DFT results

1. monoclinic Si2NH7 in No. 4: HSE06 theoretical least direct gap 5.89 eV